First-principles data

- tetragonal SnCu2Y2 (space group P4/mbm), start: r²SCAN: G0W0@r2SCAN inelastic lifetime τ of 2 eV electrons in the G0W0 approximation 5.8 fs, G0W0 electron inelastic scattering length at 2 eV 1.57 nm, G0W0 quasiparticle lifetime of holes 2 eV below the Fermi level 5.5 fs, inelastic mean free path (IMFP) of 2 eV holes from G₀W₀ 2.6 nm, G0W0 electron inelastic scattering length at 5 eV 0.4 nm
- InAsTe3 (space group P21/c), temperature: 300: Boltzmann equation in r2SCAN mean phonon thermal conductivity at 300 K calculated with the r2SCAN functional 0.35 W m-1 K-1, 300 K lattice thermal conductivity (LTC) in the lowest-κ direction from r2SCAN Boltzmann transport calculations 0.27 W m-1 K-1, r2SCAN Boltzmann-transport lattice thermal conductivity anisotropy (highest/lowest direction) at 300 K 1.69, average phonon broadening relative to mode frequency at 300 K from the BTE with the r2SCAN functional 5.70 %, coherence fraction κ_C/(κ_P + κ_C) at 300 K from r2SCAN BTE calculations 37.00 %
- HgIn2Ga2As4S (space group R3m): r2SCAN+rVV10 mean atomic volume 25.4 A^3/atom
- Ge5Se6 (space group C2/m): r2SCAN mean atomic volume 22.8 A^3/atom
- Pr2Cu5Al5 (space group Pmmm): r2SCAN mean atomic volume 16.9 A^3/atom
- R-Nb2O5 (space group C2/m): r2SCAN ΔE_f -2.88 eV/atom [measured: Nb2O5 (phase not stated): formation enthalpy -463.2 kcal/mol (298 K)]
- AgCuCdGeSe4 (space group I-4): Boltzmann equation in r2SCAN r2SCAN Boltzmann-transport lattice thermal conductivity anisotropy (highest/lowest direction) at 300 K 1.15, 300 K lattice thermal conductivity (LTC) in the lowest-κ direction from r2SCAN Boltzmann transport calculations 1.17 W m-1 K-1, r2SCAN average phonon linewidth-to-frequency ratio at 300 K 4.6 %, average lattice thermal conductivity at 300 K from the Boltzmann transport equation with r2SCAN 1.29 W m-1 K-1
- tetragonal BiPbO2I (space group I4mm): HSE06, with r2SCAN's spin-orbit correction computed energy gap of the photodiode's absorbing layer 2.05 eV
- GaCr2C MAX phase, no spin: r2SCAN density ρ 7.08 g/cc, cohesive energy 4.37 eV/atom, electronic density of states at the Fermi level N(E_F) 0.693 per eV per atom [measured: GaCr2C (P63/mmc): density 6.81 g/cm³ (theoretical density from lattice parameters)]
- cubic Mg2Si (space group Fm-3m): r2SCAN LTC in the direction of easiest heat flow at 300 K from the phonon Boltzmann equation at the r2SCAN level 12.46 W m-1 K-1
- rhombohedral LaTlI (space group R-3m): r2SCAN+rVV10 LTC in the direction of easiest heat flow at 300 K from the phonon Boltzmann equation at the r2SCAN level 3.18 W m-1 K-1
- rhombohedral W3Ta4Ti (space group R3m): r2SCAN mean atomic volume 16.9 A^3/atom
- Ruddlesden–Popper Sn2Ba3O7: r2SCAN electronic dielectric permittivity ε_el (r2SCAN meta-GGA) 4.12
- CaPd4Si2 (space group P42/mnm): r2SCAN mean atomic volume 16.3 A^3/atom
- monoclinic BaW2O12P2 (space group P2_1/c): r2SCAN rigidity modulus 42 GPa, modulus of elasticity in tension 104 GPa
- rhombohedral Al4CdAs4S (space group R3m): r2SCAN with the gap of HSE06, with independent particles imaginary part of the film's refractive index at 193 nm 2.60, index of refraction of the film at 193 nm 1.92
- orthorhombic ordered Ga0.2Al0.8Sb (space group Imm2): r2SCAN LTC in the direction of easiest heat flow at 300 K from the phonon Boltzmann equation at the r2SCAN level 43.37 W m-1 K-1
- Pd2B (space group Pnnm): r2SCAN bulk modulus B 185 GPa
- hexagonal InTe (space group P6_3/mmc): AMSET without the carriers' screening of phonons (r2SCAN's bands fitted to HSE06's, with spin-orbit coupling) n-type carrier mobility at 600 K computed with AMSET 100 cm² V⁻¹ s⁻¹, AMSET-calculated power factor (PF) at 600 K, maximised over electron concentration 24.1 μW/(cm K²), Seebeck coefficient calculated with AMSET at 600 K and an electron concentration of 10¹⁹ cm⁻³ -331 μV K⁻¹, maximum n-type thermoelectric figure of merit at 600 K for an assumed κ_L 0.88, AMSET-calculated n-type mobility at 600 K along the axis with the second-highest mobility 92 cm² V⁻¹ s⁻¹, polar optical phonon scattering rate of electrons in the pure crystal at 600 K 56.9 per ps
- orthorhombic ordered CdTe0.8S0.2 (space group Imm2): r2SCAN+rVV10 lattice thermal conductivity along the a axis at 300 K from the Boltzmann transport equation with r2SCAN 3.23 W m-1 K-1, lattice thermal cond. κ_latt ∥ b (T = 300 K, r2SCAN, Boltzmann eq.) 2.57 W m-1 K-1, κ_L along c at 300 K (r2SCAN-BTE) 3.02 W m-1 K-1, phonon mean-free-path at a normalised accumulated thermal conductivity of 0.5 at 300 K (Peierls–Boltzmann equation, r²SCAN) 149.6 nm, isotropic average of the lattice thermal conductivity tensor at 300 K without isotopic disorder (phonon Boltzmann equation, r2SCAN meta-GGA) 2.96 W m-1 K-1, 4ph scattering rate Γ_4ph normalised by the total rate for heat-carrying modes at 300 K (BTE with r2SCAN force constants) 28.1 %
- Ni34Mn3O40 (space group I4/mmm): r2SCAN+U computed band gap 2.00 eV
- trigonal HfO2 (space group P-3m1): r2SCAN+rVV10 phonon mean-free-path at a normalised accumulated thermal conductivity of 0.5 at 300 K (Peierls–Boltzmann equation, r²SCAN) 24.7 nm, 4ph scattering rate Γ_4ph normalised by the total rate for heat-carrying modes at 300 K (BTE with r2SCAN force constants) 8.0 %
- Ta2O5 (space group C2): r2SCAN+rVV10 density ρ 9.61 g/cc, E_hull (compound itself excluded from the hull) 401 meV per atom, cohesive energy 7.15 eV/atom [measured: Ta2O5 (phase not stated): density 8.2 g/cm³ (printed as specific gravity); Ta2O5 (rhombic): cohesive energy 7.1745 eV per atom (0 K)]
- NbI2Cl2 (space group Immm): phonons at Γ and the response to a field (r2SCAN+rVV10) relative permittivity ε_r (static, AMSET input) 8.5, effective POP energy 24 meV
- hexagonal Bi2RuHf6 (space group P-62m): r2SCAN density ρ 13.50 g/cc, E_hull (compound itself excluded from the hull) 21 meV per atom, cohesive energy 5.81 eV/atom, electronic density of states at the Fermi level N(E_F) 0.61 per eV per atom
- monoclinic ZnSr2O3 (space group C2/c): r2SCAN mean atomic volume 15.1 A^3/atom
- CaSb3O7 (space group Pnma): r2SCAN rms group velocity of electrons at the Fermi energy 2.22 10⁵ m/s, unscreened plasma frequency along a 0.64 eV, plasma energy along the b direction 2.06 eV, plasma frequency ω_p along c 1.27 eV
- orthorhombic AgLuBaSe3 (space group Cmcm): a photodiode's simulation (drift-diffusion, with HSE06's gap and carriers and r2SCAN+rVV10's spectrum) bandwidth × quantum efficiency 0.00 GHz, QE at 980 nm 0.00 %
- orthorhombic Pd2Na3O4 (space group Cmcm): r2SCAN net magnetization 0.00 μB/atom
- SrAl2O4 (space group P21), temperature: 600: r2SCAN LTC in the direction of easiest heat flow at 600 K from the phonon Boltzmann equation at the r2SCAN level 2.01 W m-1 K-1, isotropic average of the lattice thermal conductivity tensor at 600 K without isotopic disorder (phonon Boltzmann equation, r2SCAN meta-GGA) 1.89 W m-1 K-1, 4ph scattering rate Γ_4ph normalised by the total rate for heat-carrying modes at 600 K (BTE with r2SCAN force constants) 15.0 %, phonon mean-free-path at a normalised accumulated thermal conductivity of 0.5 at 600 K (Peierls–Boltzmann equation, r²SCAN) 12.9 nm, lattice thermal conductivity along the a axis at 600 K from the Boltzmann transport equation with r2SCAN 2.01 W m-1 K-1, lattice thermal cond. κ_latt ∥ b (T = 600 K, r2SCAN, Boltzmann eq.) 1.73 W m-1 K-1
- Mg2ZrO4 (space group C2/m): r2SCANh computed minimum direct band gap 5.36 eV, computed energy gap including spin-orbit interaction 5.36 eV, density ρ 3.77 g/cc, E_hull (compound itself excluded from the hull) 99 meV per atom
- Ti2ZnN (space group Cmcm): r2SCAN bulk modulus B 164 GPa